First-principles data

| Compound | Symmetry | Case | Method | Remark | Energy of dissociatively adsorbed NH$_3$ with adjacent fragments, using the r²SCAN functional [eV] |
|---|---|---|---|---|---|
| Ba$_4$OZn$_2$ | P4/nmm, no. 129 | (001) surface | r2SCAN | on the BaO side of (001), N next to Ba, H to O | -0.54 |